DFT results

Calculations on C16H16N2O4 (P-1) with HSE06+D3(BJ) (remark: doubtful) yield an effective mass of electrons of 3.74 m0.
Calculations on PF4 (P1, #1) (on the lattice of AsF4) with vdW-DF-C09 yield an effective mass of electrons of 1.86 m0.
Calculations on C18H8Se4 (P2_1/c, #14) (on the lattice of C18H8S4) with revTPSS yield an effective mass of electrons of 2.67 m0.
With DFT-PBEsol, we obtain for CsRb3Pd2H8 (P-4) (at 4 GPa) an effective mass of electrons of 1.10 m0.
With DFT-r2SCAN, we obtain for BaPbSn2O6 (Amm2) (-1% biaxial strain in the (001) plane) an effective mass of electrons of 0.26 m0.
Calculations on Mg7PbS6Se2 (P3m1, #156) with DFT-r2SCAN yield an effective mass of electrons of 1.27 m0.
With WC, we obtain for B6NP5 (Pmm2, #25) an effective mass of electrons of 0.41 m0.
Calculations on germanium carbide (P3m1, #156) (at 2 GPa) with DFT-PBEsol yield an effective mass of electrons of 0.46 m0.
Calculations on stannous bromide (Pnma, #62) (-1.5% uniaxial strain along [001]) with MS1 yield an effective mass of electrons of 0.58 m0.
With MS2, we obtain for SnGa2MgO6 (P-3m1, #164) an effective mass of electrons of 0.29 m0.
Calculations on Ca2ScO3F (P4/nmm) with DFT-r2SCAN yield an effective mass of electrons of 0.51 m0.
With DFT-PBEsol, we obtain for MnCa2S3 (C2/m, #12) (at 6 GPa) an effective mass of electrons of 0.57 m0.